InGaZnO₄ (amorphous, quench rate = 3 K/ps), O atom (of those within 4 Å) whose 1s level changes most at an O vacancy (charge 0) by HSE06 on r2SCAN geometries (remark: such values missed their lab check; a learned potential made the glass; some sites may ionize in a larger cell; some sites include a lasting rearrangement of the glass) → size of the quadrupole coupling C_Q of ¹⁷O (mean over 27 sites) 3.97 MHz, size of the quadrupole coupling C_Q of ¹⁷O (lowest of 27 sites) 1.50 MHz, size of the quadrupole coupling C_Q of ¹⁷O (highest of 27 sites) 5.86 MHz, scatter (1σ) of the size of the quadrupole coupling C_Q of ¹⁷O (over 27 sites) 1.23 MHz, size of the quadrupole coupling C_Q of ¹⁷O (mean over the 3 sites where it's bonded to 2 Ga and 2 Zn) 2.60 MHz, size of the quadrupole coupling C_Q of ¹⁷O (mean over the 6 sites where it's bonded to 1 In, 1 Ga and 1 Zn) 4.55 MHz
amorphous Ga2O3, hydroxyl's O at an O vacancy holding two H (charge +2) by r²SCAN (remark: such values missed their lab check; a learned potential made the glass) → size of the quadrupole coupling C_Q of ¹⁷O (mean over 4 sites) 5.89 MHz, size of the quadrupole coupling C_Q of ¹⁷O (lowest of 4 sites) 4.71 MHz, size of the quadrupole coupling C_Q of ¹⁷O (highest of 4 sites) 7.91 MHz, scatter (1σ) of the size of the quadrupole coupling C_Q of ¹⁷O (over 4 sites) 1.40 MHz
amorphous ternary oxide containing indium and zinc in a mole ratio of 1 to 3, O atom (of those within 4 Å) whose 1s level changes most at an O vacancy (charge 0) by LAK on r2SCAN geometries (remark: such values missed their lab check; a learned potential made the glass; most sites may ionize in a larger cell; some sites aren't minima in HSE06; some sites include a lasting rearrangement of the glass) → size of the quadrupole coupling C_Q of ¹⁷O (mean over 16 sites) 2.36 MHz, size of the quadrupole coupling C_Q of ¹⁷O (lowest of 16 sites) 0.77 MHz, size of the quadrupole coupling C_Q of ¹⁷O (highest of 16 sites) 3.91 MHz, scatter (1σ) of the size of the quadrupole coupling C_Q of ¹⁷O (over 16 sites) 0.74 MHz, size of the quadrupole coupling C_Q of ¹⁷O (mean over the 3 sites where it's bonded to 3 In and 1 Zn) 2.28 MHz, size of the quadrupole coupling C_Q of ¹⁷O (mean over the 8 sites where it's bonded to 1 In and 3 Zn) 2.25 MHz
non-crystalline In–Ga–Zn oxide with [In]:[Ga]:[Zn] = 1:3:2, hydroxyl's O at an O vacancy holding two H (charge +2) by LAK on r2SCAN geometries (remark: such values missed their lab check; a learned potential made the glass; some sites include a lasting rearrangement of the glass) → size of the quadrupole coupling C_Q of ¹⁷O (mean over 6 sites) 6.74 MHz, size of the quadrupole coupling C_Q of ¹⁷O (lowest of 6 sites) 6.09 MHz, size of the quadrupole coupling C_Q of ¹⁷O (highest of 6 sites) 7.60 MHz, scatter (1σ) of the size of the quadrupole coupling C_Q of ¹⁷O (over 6 sites) 0.65 MHz
non-crystalline In–Ga–Zn oxide with [In]:[Ga]:[Zn] = 2:1:1, O atom (of those within 4 Å) whose 1s level changes most at interstitial H (charge -1) by LAK on r2SCAN geometries (remark: such values missed their lab check; a learned potential made the glass; some sites include a lasting rearrangement of the glass; most sites probably have a lower form) → size of the quadrupole coupling C_Q of ¹⁷O (mean over the 3 sites where it's bonded to 2 In and 2 Zn) 2.75 MHz, size of the quadrupole coupling C_Q of ¹⁷O (mean over the 3 sites where it's bonded to 1 In, 1 Ga and 1 Zn) 4.07 MHz
non-crystalline In–Ga–Zn oxide with [In]:[Ga]:[Zn] = 3:1:1, O atom (of those within 4 Å) whose 1s level changes most at an O vacancy (charge 0) by LAK on r2SCAN geometries (remark: such values missed their lab check; a learned potential made the glass; some sites may ionize in a larger cell; some sites include a lasting rearrangement of the glass) → size of the quadrupole coupling C_Q of ¹⁷O (mean over 16 sites) 2.86 MHz, size of the quadrupole coupling C_Q of ¹⁷O (lowest of 16 sites) 0.90 MHz, size of the quadrupole coupling C_Q of ¹⁷O (highest of 16 sites) 4.95 MHz, scatter (1σ) of the size of the quadrupole coupling C_Q of ¹⁷O (over 16 sites) 1.28 MHz, size of the quadrupole coupling C_Q of ¹⁷O (mean over the 3 sites where it's bonded to 3 In) 4.46 MHz, size of the quadrupole coupling C_Q of ¹⁷O (mean over the 3 sites where it's bonded to 3 In and 1 Ga) 2.30 MHz
non-crystalline In–Ga–Zn oxide with [In]:[Ga]:[Zn] = 3:1:2, O atom (of those within 4 Å) whose 1s level changes most at an O vacancy holding one H (charge +1) by LAK on r2SCAN geometries (remark: such values missed their lab check; a learned potential made the glass; some sites aren't minima in HSE06; some sites include a lasting rearrangement of the glass) → size of the quadrupole coupling C_Q of ¹⁷O (mean over 19 sites) 3.65 MHz, size of the quadrupole coupling C_Q of ¹⁷O (lowest of 19 sites) 1.16 MHz, size of the quadrupole coupling C_Q of ¹⁷O (highest of 19 sites) 5.20 MHz, scatter (1σ) of the size of the quadrupole coupling C_Q of ¹⁷O (over 19 sites) 1.05 MHz
amorphous ternary oxide containing indium and gallium in a mole ratio of 1 to 1, O atom (of those within 4 Å) whose 1s level changes most at an O vacancy (charge +2) by LAK on r2SCAN geometries (remark: such values missed their lab check; a learned potential made the glass; some sites include a lasting rearrangement of the glass) → size of the quadrupole coupling C_Q of ¹⁷O (mean over 16 sites) 3.88 MHz, size of the quadrupole coupling C_Q of ¹⁷O (lowest of 16 sites) 1.76 MHz, size of the quadrupole coupling C_Q of ¹⁷O (highest of 16 sites) 5.95 MHz, scatter (1σ) of the size of the quadrupole coupling C_Q of ¹⁷O (over 16 sites) 1.29 MHz, size of the quadrupole coupling C_Q of ¹⁷O (mean over the 4 sites where it's bonded to 2 In and 1 Ga) 4.52 MHz, size of the quadrupole coupling C_Q of ¹⁷O (mean over the 6 sites where it's bonded to 1 In and 2 Ga) 4.18 MHz